* ZrAl2Si (I-4m2, #119): DFT-r2SCAN phonon-limited resistivity at 300 K 34 μΩ cm
* ordered Cs0.5Rb0.5NaTiO3 (Amm2, #38): DFT-r2SCAN static dielectric constant 10
* ZrSn2S2Se4 (P3m1, #156), +1.2% uniaxial strain along [0001]: HSE06+D3(BJ) calculated smallest direct gap 1.527 eV, energy relative to the unstrained cell 0.429 meV/atom, uniaxial stress, positive in tension 0.462 GPa
* Al4NAs2P (I-4): DFT-r2SCAN lowest optical phonon at the zone centre (negative if imaginary) 133.5 cm⁻¹